First-principles data

We ran PBEsol on LaNi₂Si₂ (I4/mmm) and found that its elastic shear modulus is 64 GPa and its Young's modulus is 165 GPa.

When NdNiSnH (Pnma) is calculated with r2SCAN+rVV10, the elastic shear modulus is 54 GPa and the Young's modulus is 135 GPa.

When rhombohedral C60 polymer (carbon) is calculated with r2SCAN+rVV10, the elastic shear modulus is 41 GPa and the Young's modulus is 98 GPa. When C (diamond, Fd-3m) is measured, the shear modulus is 533.4 GPa (isotropic average). When C (phase not stated) is measured, the Young's modulus is 1030 GPa (single crystal, carbon whisker, 2-10 micron, along whisker axis).

When Al35SiAs36 (P-3m1) is calculated with PBEsol, the elastic shear modulus is 40 GPa and the Young's modulus is 104 GPa.

We ran r2SCAN+rVV10 on Al₄Th₃ (Immm) and found that its elastic shear modulus is 48 GPa and its Young's modulus is 120 GPa.

When As₇In₂₄Te₂₄W (Cm) is calculated with r2SCAN+rVV10, the elastic shear modulus is 17 GPa and the Young's modulus is 42 GPa.

We ran r²SCAN on Ba₇O₃₂VW₈ (P1) and found that its elastic shear modulus is 25 GPa and its Young's modulus is 65 GPa.

We ran r2SCAN+U+rVV10 on hexagonal GeSb2Te4 (R-3m) and found that its elastic shear modulus is 24 GPa and its Young's modulus is 59 GPa.